Simulation summary

## H$_2$* decomposition into 2 H* over H-covered, Si-terminated tetragonal MoSi$_2$(112) (9.7 H/nm² before reaction), 1.24 nm² cell
optB88-vdW//rev-vdW-DF2 results
remark: the same calculation in rev-vdW-DF2 missed its lab check on clean surfaces' barriers; the barrier may be too high, as the path starts above the reactants' lowest state; the surface itself rearranges; the layer rearranges into a higher form than its reference, and a lower one may exist; DFT didn't follow the whole path
activation barrier relative to the adsorbed reactant: 1.36 eV
apparent activation barrier, referenced to the gas-phase reactant: 1.26 eV

## the reaction SiN* → N* + Si* on Rh(211)
rev-vdW-DF2 results
remark: this method missed its lab check
activation barrier relative to the adsorbed reactant: 0.77 eV

## Mo(NH$_3$)(PF$_3$)* → Mo(NH$_2$)(PF$_3$)* + H* on the Mo/N-terminated β-Mo$_2$N(001) surface
rev-vdW-DF2 results
remark: this method missed its lab check
activation barrier relative to the adsorbed reactant: 0.71 eV

## dissociation step *CH$_2$C → *CH$_2$ + *C on the (110) facet of Mo
r2SCAN+rVV10//rev-vdW-DF2 results
remark: the same calculation in rev-vdW-DF2 missed its lab check
activation barrier relative to the adsorbed reactant: 1.17 eV

## *CH$_3$CNHCH$_3$ → *CH$_3$CNHCH$_2$ + *H over Ir(111)
r2SCAN+rVV10//rev-vdW-DF2 results
remark: the same calculation in rev-vdW-DF2 missed its lab check
activation barrier relative to the adsorbed reactant: 0.92 eV

## COH* dissociation into OH* and C* on the Si-terminated NbSi$_2$(10$\bar{1}$2) surface
r2SCAN+rVV10//rev-vdW-DF2 results
remark: the same calculation in rev-vdW-DF2 missed its lab check
activation barrier relative to the adsorbed reactant: 0.70 eV

## the reaction CO* → C* + O* on Si-terminated C54-TiSi2(111) precovered with 13.2 Si per nm², 1.36 nm² cell
r2SCAN+rVV10//rev-vdW-DF2 results
remark: the same calculation in rev-vdW-DF2 missed its lab check on clean surfaces' barriers; the surface itself rearranges; the search may have missed a lower arrangement of the layer
activation barrier relative to the adsorbed reactant: 0.11 eV
E$_{TS}$ − E(separately adsorbed products): 1.77 eV
apparent activation barrier, referenced to the gas-phase reactant: -0.77 eV

## the reaction SiCl2I* → SiCl2* + I* on Ru/Si-terminated CsCl-type RuSi(110)
rev-vdW-DF2 results
remark: this method missed its lab check; the saddle has no imaginary mode on a rigid slab
activation barrier relative to the adsorbed reactant: 0.21 eV

## decomposition step of surface-bound cyclic CH$_2$CH$_2$CH$_2$CH$_2$CH$_2$CH to cyclic CH$_2$CH$_2$CH$_2$CH$_2$CHCH plus adsorbed H on Ru(10$\bar{1}$1)
r2SCAN+rVV10//rev-vdW-DF2 results
remark: the same calculation in rev-vdW-DF2 missed its lab check
activation barrier relative to the adsorbed reactant: 0.30 eV

## *CH$_2$CH → *CH$_2$C + *H over Ni(111)
RPBE//rev-vdW-DF2 results
activation barrier relative to the adsorbed reactant: 0.34 eV

## elementary step C$_2$H$_5$* → C$_2$H$_4$* + H* on the Si-terminated (011) surface of MnP-type RhSi (axes b < a < c)
RPBE//rev-vdW-DF2 results
activation barrier relative to the adsorbed reactant: 1.52 eV

## loss of one H atom from adsorbed CH$_3$NH$_2$ to the Al/Rh-terminated RhAl(110) surface, leaving CH$_2$NH$_2$* and H*
optB88-vdW//rev-vdW-DF2 results
remark: the same calculation in rev-vdW-DF2 missed its lab check
activation barrier relative to the adsorbed reactant: 1.07 eV
apparent activation barrier, referenced to the gas-phase reactant: -0.04 eV

## loss of one H atom from adsorbed CH$_3$N(C)CH$_2$CH to the Al/Co-terminated CoAl(110) surface, leaving CH$_3$N(C)CH$_2$C* and H*
optB88-vdW//rev-vdW-DF2 results
remark: the same calculation in rev-vdW-DF2 missed its lab check; the program warned about an electronic state
activation barrier relative to the adsorbed reactant: 0.12 eV

## splitting of Al(CH$_3$)F$_2$* into AlF$_2$* + CH$_3$* on the mixed aluminum/iridium-terminated IrAl(110) surface
r2SCAN+rVV10//rev-vdW-DF2 results
remark: the same calculation in rev-vdW-DF2 missed its lab check; an earlier saddle may be higher; only an estimate, as no saddle converged
activation barrier relative to the adsorbed reactant: 0.10 eV
apparent activation barrier, referenced to the gas-phase reactant: -2.21 eV

## reaction Ta((CH3)3CN)(N(CH3)2)2* → Ta((CH3)3CN)(N(CH3)2)* + N(CH3)2* on Al-terminated Al3Ta(110)
r2SCAN+rVV10//rev-vdW-DF2 results
remark: the same calculation in rev-vdW-DF2 missed its lab check
activation barrier relative to the adsorbed reactant: 0.75 eV

## CH$_3$NC* dissociation into CH$_3$N* and C* on the Al-terminated RuAl(100) surface
optB88-vdW//rev-vdW-DF2 results
remark: the same calculation in rev-vdW-DF2 missed its lab check
activation barrier relative to the adsorbed reactant: 1.21 eV

## *AlHF → *AlF + *H over W(110)
optB88-vdW//rev-vdW-DF2 results
remark: the same calculation in rev-vdW-DF2 missed its lab check
activation barrier relative to the adsorbed reactant: 0.09 eV

## dissociation of adsorbed CHOH into HCO* and H* on Si-terminated Mo$_3$Si(110)
optB88-vdW//rev-vdW-DF2 results
remark: the same calculation in rev-vdW-DF2 missed its lab check
activation barrier relative to the adsorbed reactant: 0.68 eV

## reaction Sc(acac)3* → Sc(CH3C(O)CHC(CH2)O)(acac)2* + H* on Al/Sc-terminated Al3Sc(111), acac: acetylacetonate
RPBE//rev-vdW-DF2 results
remark: the reactant is unbound in this method, so this means little
activation barrier relative to the adsorbed reactant: 1.12 eV

## reaction Ti(NH3)Cp2* → Ti(NH3)(Cp)* + (Cp)* on N/Ti-terminated TiN(100)
RPBE//rev-vdW-DF2 results
remark: DFT didn't follow the whole path
activation barrier relative to the adsorbed reactant: 0.24 eV

## reaction CuO(cod)* → Cu(cod)* + O* on Cu(111), cod: 1,5-cyclooctadiene
RPBE//rev-vdW-DF2 results
remark: the saddle has no imaginary mode on a rigid slab; the top lies below the separated reactants or products
activation barrier relative to the adsorbed reactant: 0.05 eV

## reaction SiH2OCH(CH2N(CH3)2)(CH3)* → SiHOCH(CH2N(CH3)2)(CH3)* + H* on Ni/Si-terminated NiSi(010) (axes b < a < c)
rev-vdW-DF2 results
remark: this method missed its lab check; further bonds break past the saddle
activation barrier relative to the adsorbed reactant: 0.31 eV

## the reaction Ti(C2H4)CpCl2* → TiCpCl2* + C2H4* on Al-terminated Al3Ti(110)
optB88-vdW//rev-vdW-DF2 results
remark: the same calculation in rev-vdW-DF2 missed its lab check
activation barrier relative to the adsorbed reactant: 0.45 eV

## elementary step Ta(CH$_3$)$_3$Cl$_2$* → Ta(CH$_3$)$_3$Cl* + Cl* on the N-terminated (10$\bar{1}$1) surface of ε-phase TaN
RPBE//rev-vdW-DF2 results
remark: it probably has a faster way to split
activation barrier relative to the adsorbed reactant: 0.20 eV
apparent activation barrier, referenced to the gas-phase reactant: -1.34 eV

## the reaction CH3CH2C* → CH3CHC* + H* on Si-terminated PtSi(011) (axes b < a < c)
RPBE//rev-vdW-DF2 results
remark: the surface itself rearranges
activation barrier relative to the adsorbed reactant: 0.86 eV

## reaction SiBr* → Br* + Si* on Si-terminated TaSi$_2$(10$\bar{1}$2)
RPBE//rev-vdW-DF2 results
remark: the saddle has no imaginary mode on a rigid slab; an earlier saddle may be higher
activation barrier relative to the adsorbed reactant: 0.76 eV

## WCl$_5$* dissociation to WCl$_4$* + Cl* over Si-precovered, Si-terminated tetragonal WSi$_2$(112) (14.5 adatoms/nm²), 1.24 nm² cell
RPBE//rev-vdW-DF2 results
remark: the search may have missed a lower arrangement of the layer
activation barrier relative to the adsorbed reactant: 0.03 eV
apparent activation barrier, referenced to the gas-phase reactant: -1.19 eV
transition-state energy relative to that on the clean surface, both referenced to the gas phase: 0.16 eV

## reaction H2* → 2 H* on Si-terminated CoSi2(111) precovered with 16.1 Si per nm², 1.12 nm² cell
RPBE//rev-vdW-DF2 results
activation barrier relative to the adsorbed reactant: 0.88 eV
E$_{TS}$ − E(separately adsorbed products): 1.51 eV
apparent activation barrier, referenced to the gas-phase reactant: 0.90 eV